Calculated properties

We ran HSE06 hybrid DFT on a PtNi2Si4(11-20) slab in #166 (7.3 Å film) (remark: doubtful: it includes the strain energy of another functional's geometry) and found that its surface energy per unit area is 1.65 J m⁻².
When a film, in (001) orientation, of ordered Ba0.75Sr0.25 (about 14 Å thick ({110} on the underlying cubic axes)) is calculated with HSE06 hybrid DFT (remark: doubtful: this k-mesh is coarse for a metal), the work function φ is 2.36 eV.
When a Rh2ZnB(110) slab in #63 (11.2 Å film) is calculated with HISS (remark: doubtful: it includes the strain energy of another functional's geometry), the surface energy per unit area is 2.09 J m⁻².
When substitutional cobalt on the tin site (Co_Sn) in NiAs-type IrSn (16.7% Co) is calculated with DFT (PBEsol), the DOS near EF (about ±0.4 eV) is 0.728 states/eV per atom, the near-EF spin polarization is -27.16 %, the total magnetic moment per cell is 2.808 μB and the highest spin magnetic moment among all atomic sites is 2.041 μB.
When substitutional palladium on the iridium site (Pd_Ir) in RuIr3 in #194 (1 in 18) is calculated with HSE06 hybrid DFT, the substitution energy E_sub is 0.58 eV.
We ran optB88-vdW on a Ge6SiC(010) slab in #8 (5.6 Å film) and found that its work function φ is 4.60 eV.
When ZnSnSb2 in I-42d is calculated with HSE06 hybrid DFT, the calculated largest Eg near the Fermi energy is 0.544 eV and the calculated E_LUMO − E_HOMO is 0.544 eV. Experiment gives it a band gap of 0.4 eV (chalcopyrite, 298 K).
We ran PBEsol+DMFT on substitutional zirconium on the cobalt site (Zr_Co) in C15 NbCo2 in #227 (25% Zr) and found that its max. long-lived d moment (PM state) is 0.222 μB and its largest instantaneous d-electron local moment is 1.772 μB.
When a Mg6Pt5Ag(001) slab in #10 (13.7 Å film) is calculated with r2SCAN meta-GGA, the work function φ is 4.23 eV.
We ran SG4 on a Pt2Au(0001) slab in #164 (7.0 Å film) and found that its calculated bandgap is 0.00 eV.
We ran r2SCAN meta-GGA on a K2TlVSe4(001) slab in #121 (7.6 Å film) and found that its CBM depth below vacuum is 4.03 eV.
We ran SG4 on Ti3Mo2Rh in #123 and found that its calculated bandgap is 0.00 eV.
We ran r2SCAN+D3(BJ) on In2Ga2Te5S in #8 and found that its average S nearest-neighbor distance is 2.428 Å and its average Te nearest-neighbor distance is 2.620 Å.
When a Nb5W2(100) slab in #139 (4.8 Å film) is calculated with r2SCAN+SOC, the work function φ is 3.56 eV.
When a Ca2Mg3La(110) slab in #123 (11.0 Å film) is calculated with HSE12s, the DOS near EF (about ±0.2 eV) is 0.859 states/eV per atom.
We ran TM on substitutional iron on the chromium site (Fe_Cr) in CrMnO4 in #63 (1 in 6) (remark: not the ground state) and found that its total magnetic moment per cell is 32 μB and its highest spin magnetic moment among all atomic sites is 3.858 μB.
When a MgHf2Ni4Al(10-10) slab in #164 (10.7 Å film) is calculated with r2SCAN+rVV10, the work function φ is 3.93 eV.
When an YScN2(110) slab in #141 (16.6 Å film) is calculated with DFT (PBEsol), the E_vac − E_VBM is 3.07 eV.
We ran r2SCAN+rVV10+SOC on Se substituting for As (site 3 of 4) in Ga6Al2As7Sb in Pmm2 (1 in 14) (remark: doubtful: it includes the strain energy of another functional's geometry) and found that its substitution energy E_sub is 0.68 eV.
When a CaSn2S3(110) slab in #139 (8.6 Å film) is calculated with DFT (PBEsol), the calculated bandgap is 0.60 eV.
When the (100) surface of yttrium indium oxide (YInO3) in #62 (11.6 Å film) is calculated with r2SCAN+rVV10, the E_vac − E_VBM is 6.13 eV.
We ran HSE06 hybrid DFT on a film, in (110) orientation, of MnAu8Cu2 (about 8 Å thick (on the ordered crystal's own axes)) and found that its DOS near EF (about ±0.2 eV) is 0.263 states/eV per atom, its near-EF spin polarization is -3.10 % and its highest spin magnetic moment among all atomic sites is 4.521 μB.
We ran SevenNet-0 (machine-learned potential) on a Rb2Pt3S4(110) slab in #69 (11.0 Å film) and found that its surface energy per unit area is 0.48 J m⁻².
We ran HSE06 hybrid DFT on LaSeO3F in #11 and found that its a is 4.695 Å, its lattice parameter b is 7.396 Å, its unit-cell parameter c is 6.828 Å, its volumetric mass density is 4.017 g/cm^3, its average distance from each atom to its closest neighbor is 1.903 Å and its lattice angle β of the conventional cell is 96.55 degrees.